DFT results

Zr₃NbS₈ (space group R3̄m), nanosheet, 2 layers by v2-sregTM -> N(E) within ~0.2 eV of E_F 0.420 states/eV per atom
NbRu2Fe (space group P4/mmm), (110) surface, 6.6 Å film by optB86b-vdW+SOC -> N(E) within ~0.2 eV of E_F 1.055 states/eV per atom, largest atomic spin magnetic moment 2.847 Bohr magnetons, maximum absolute local orbital moment 0.087 Bohr magnetons
V₂Ga, slab model of the (110) surface, about 11 Å thick, with Ge for the outermost Ga by PBEsol -> N(E) within ~0.2 eV of E_F 1.093 states/eV per atom, spin polarisation of the electronic states near the Fermi level -16.29 %, largest atomic spin magnetic moment 0.600 Bohr magnetons
SrPd₂Au₄ (space group I4/mmm) by r2SCAN -> N(E) within ~0.2 eV of E_F 0.328 states/eV per atom
Pt₅Ag₆, slab model of the (100) surface, about 9 Å thick ({211} on the underlying cubic axes), with Ni for the outermost Pt by PBEsol -> N(E) within ~0.2 eV of E_F 1.025 states/eV per atom, spin polarisation of the electronic states near the Fermi level -51.04 %, largest atomic spin magnetic moment 0.595 Bohr magnetons
(112̄0)-oriented ScZr₂Rh₄Zn surface (space group R3̄m), 9.0 Å film by PBEsol -> N(E) within ~0.2 eV of E_F 0.563 states/eV per atom
(010)-oriented CoMnS₃ surface (space group P2₁/m), 8.2 Å film by r2SCAN -> N(E) within ~0.2 eV of E_F 0.298 states/eV per atom, spin polarisation of the electronic states near the Fermi level 90.25 %, largest atomic spin magnetic moment 3.730 Bohr magnetons
LaFeCoB₂ (space group I4̄m2) by HSE06 -> N(E) within ~0.2 eV of E_F 0.202 states/eV per atom
(101̄1)-oriented Co₇Ni₂ surface (space group P3̄1m), 9.4 Å film by r2SCAN -> N(E) within ~0.2 eV of E_F 0.915 states/eV per atom, spin polarisation of the electronic states near the Fermi level -66.87 %, largest atomic spin magnetic moment 2.111 Bohr magnetons
Pd8AuIn2 (space group Immm), (001) surface, 12.0 Å film by PBEsol -> N(E) within ~0.2 eV of E_F 0.783 states/eV per atom
(112̄0)-oriented LaIrNi₂ surface (space group R3m), 4.2 Å film by LDA -> N(E) within ~0.2 eV of E_F 1.436 states/eV per atom
(110)-oriented LaRhGe surface (space group I4₁md), 4.6 Å film by rev-vdW-DF2 -> N(E) within ~0.2 eV of E_F 0.863 states/eV per atom
Mg6Pd2Zn (space group P-3m1), (11-20) surface, 6.9 Å film by rev-vdW-DF2 -> N(E) within ~0.2 eV of E_F 0.419 states/eV per atom
(100)-oriented BaZrIr surface (space group P4/nmm), 9.3 Å film by vdW-DF3-opt1 -> N(E) within ~0.2 eV of E_F 1.204 states/eV per atom
LaAgAl₄Ge₂ (space group R3̄m) by LDA -> N(E) within ~0.2 eV of E_F 0.231 states/eV per atom
nickel(II) selenide, slab model of the (110) surface, about 9 Å thick by r2SCAN -> N(E) within ~0.2 eV of E_F 0.848 states/eV per atom
(101̄0)-oriented Ba₂Pt₂Al surface (space group R3̄m), 6.3 Å film by r2SCAN -> N(E) within ~0.2 eV of E_F 0.626 states/eV per atom
dichromium boride, slab model of the (010) surface, about 7 Å thick by MS0 -> N(E) within ~0.2 eV of E_F 0.988 states/eV per atom
HfTa4Nb5 (space group P4/mmm), (101) surface, 12.9 Å film by PBEsol -> N(E) within ~0.2 eV of E_F 1.245 states/eV per atom
Ti4Nb4Zn (space group I4/mmm), (100) surface, 18.7 Å film by BEEF-vdW -> N(E) within ~0.2 eV of E_F 1.307 states/eV per atom
Ge5Si3C2 (space group Imm2), (010) surface, 3.6 Å film by HISS (remark: doubtful) -> N(E) within ~0.2 eV of E_F 0.201 states/eV per atom
IrRhPd (space group P-3m1), (10-10) surface, 4.7 Å film by BEEF-vdW -> N(E) within ~0.2 eV of E_F 1.599 states/eV per atom
(100)-oriented TiMo₈ surface (space group I4/mmm), 9.4 Å film by HISS -> N(E) within ~0.2 eV of E_F 0.491 states/eV per atom
(110)-oriented Fe₄NiAl₅ surface (space group P4/mmm), 4.0 Å film by r2SCAN -> N(E) within ~0.2 eV of E_F 0.533 states/eV per atom, spin polarisation of the electronic states near the Fermi level -34.72 %, largest atomic spin magnetic moment 2.747 Bohr magnetons